Q: What does r2SCAN give for an O atom (bonded to 1 In and 2 Ga; 1.76 Å from the defect) at interstitial H (charge +1; as a hydroxyl; nearest metals Ga at 2.5 Å, In at 2.6 Å, Ga at 2.6 Å, Ga at 2.7 Å and In at 2.8 Å) in amorphous In-Ga-O with In:Ga = 1:5 (remark: not checked against measurements; a learned potential made the glass; without the cell's charged background, about 0.2 eV higher per unit of positive charge; with the core hole its sign may differ)?
A: The initial-state O 1s binding-energy shift (relative to its element's mean in the defect-free film) is 0.18 eV and the initial-state O 1s binding-energy shift (relative to the same atom without the defect) is 0.37 eV.